DFT results

tetragonal thallium monosulfide (I4/mcm, tetragonal) was studied in DFT-LDA, where its depth of absorption at 30.4 nm by TDDFT equals 22.1 nm, its depth of absorption at 58.4 nm by TDDFT equals 18.3 nm, its reflectance at 30.4 nm by TDDFT equals 0.39 %, its reflectance at 58.4 nm by TDDFT equals 2.6 % and its depth of absorption at 30.4 nm over that at 58.4 nm equals 1.2.
V2CS (P63/mmc) was studied in DFT-LDA, where its depth of absorption at 30.4 nm by TDDFT equals 18.7 nm, its depth of absorption at 58.4 nm by TDDFT equals 6.6 nm, its reflectance at 30.4 nm by TDDFT equals 0.47 % and its reflectance at 58.4 nm by TDDFT equals 35.9 %.
Be2B2C (R-3m, rhombohedral) was studied in DFT-LDA, where its depth of absorption at 30.4 nm by TDDFT equals 65.5 nm, its depth of absorption at 58.4 nm by TDDFT equals 7.3 nm, its reflectance at 30.4 nm by TDDFT equals 1.1 % and its reflectance at 58.4 nm by TDDFT equals 35.4 %.
LaRh3B2 (P6/mmm, hexagonal) was studied in DFT-LDA, where its depth of absorption at 30.4 nm by TDDFT equals 15.8 nm, its depth of absorption at 58.4 nm by TDDFT equals 5.9 nm, its reflectance at 30.4 nm by TDDFT equals 1.84 % and its reflectance at 58.4 nm by TDDFT equals 16.4 %.